Calculated properties

Q: What does PBEsol (partly with r2SCAN force constants) + T-matrix and Boltzmann transport give for P at the Al position (P(Al)) in AlSb (charge +1, 1 unpaired electron, no free-carrier scattering) (remark: the same calculation in r2SCAN missed its lab check on dopants that give free carriers; the defect's scattering is probably a little low; leaves out scattering by the defect's spin or reorientation; from a small supercell, whose images affect the defect strongly)?
A: The lattice thermal conductivity at 300 K (1e17 defects/cm³) is 40.7 W/(m K), the lattice thermal conductivity at 300 K (1e18 defects/cm³) is 40.2 W/(m K), the lattice thermal conductivity at 300 K (1e19 defects/cm³) is 36.2 W/(m K), the lattice thermal conductivity at 300 K (1e20 defects/cm³) is 22.3 W/(m K) and the lattice thermal conductivity at 300 K (1e21 defects/cm³) is 8.40 W/(m K).

Task: estimate the r²SCAN result for the (10-11) MoSi2 surface (P6222) (C40 structure, 17.0 Å slab, relaxed in the 1×1 cell, a cut that shares one atomic plane's atoms between the two sides, with Si outermost on both sides, for the Si atom 0.51 Å below the outermost atom) (remark: r2SCAN probably overstates the clean faces' magnetism; treated as a metal, though r2SCAN gives it a small gap).
Answer: outward displacement from the bulk site -0.03 Å, lateral displacement from the bulk site 0.06 Å, Bader charge -0.16 e and shortest Si-Si distance 2.496 Å

Q: What does HSE06 give for Cd on Zr's site in monoclinic ZrO2 (P21/c) (charge -1, spin 1/2, about C1 symmetry, nucleus: O with 3 Zr at 2.08 to 2.17 Å and 1 O at 2.39 Å, 2.39 Å from the atom with the most spin) (remark: this charge is never the stable one)?
A: The principal ¹⁷O hyperfine value (smallest in size) is -2.41 MHz, the principal ¹⁷O hyperfine value (middle in size) is -3.10 MHz, the principal ¹⁷O hyperfine value (largest in size) is -95.4 MHz and the core-polarization part of the isotropic ¹⁷O hyperfine coupling is 26.4 MHz.

Task: estimate the r²SCAN result for the nitrogen vacancy with an added fluorine atom near the interface of Al2O3 deposited on Al0.25Ga0.75N(0001) (1.5 Å into the Al0.25Ga0.75N from interface 1, the Ga face, (0001), of Al0.25Ga0.75N against Al2O3) (remark: one site in one model; the defect moves or rebonds away from this site; a lower state of another sort isn't counted; not checked against measurements).
Answer: binding energy (positive if bound) relative to a free F atom (Fermi level at the VBM of Al0.25Ga0.75N) 3.75 eV

Q: What does HSE06 give for near-interface O interstitial in the m-HfO2(001)/a-SiO2 stack (5.4 Å into the amorphous SiO2 from interface 2, bonded to 2 Si at charge 0, bonded to 2 Si at charge -2, Fermi level at the VBM of monoclinic HfO2, against O2 molecules) (remark: one site in one model; the defect moves or rebonds away from this site; not converged with the cell's size; not checked against measurements)?
A: The formation energy (charge -2) is 6.28 eV.

Task: estimate the optB88-vdW//rev-vdW-DF2 result for the surface step cod* + O* → cyclo[CH2CH2CHCHCH2CHCHCH]* + OH* on Rh(100) (cod: 1,5-cyclooctadiene) (remark: not checked against measurements).
Answer: reaction energy (each species adsorbed separately) -0.55 eV

Task: estimate the r2SCAN+rVV10 result for the reaction O-Sn(iPr)(NMe2)2* + H2O → O-Sn(iPr)(NMe2)(OH)* + HNMe2 (co-reactant's ligand exchange; following O-H* + Sn(iPr)(NMe2)3 → O-Sn(iPr)(NMe2)2* + HNMe2; the grafted Sn is bonded to one O of the surface) on α-cristobalite SiO2(101) slab with 4.9 single Si–OH groups per square nanometer of surface (1.63 nm² cell).
Answer: highest occupied level of the slab (before the step, relative to vacuum) -5.44 eV, lowest unoccupied level of the slab (before the step, relative to vacuum) -1.37 eV and change in the cell's outward dipole (at the transition state, from the surface before the step) 0.07 e Å

Task: estimate the TASK on r2SCAN geometries result for Zn2SnO4 (P4122), with 12.5% of Zn replaced by W (3.1 × 10^21 cm^-3) (periodic array of neutral dopants, site beside 6 O, at the undoped r2SCAN lattice, site symmetry 2, no spin-orbit coupling) (remark: the same calculation in HSE06 missed its lab check).
Answer: optical effective mass of the electrons 0.670 m_e and unscreened plasma energy 2.52 eV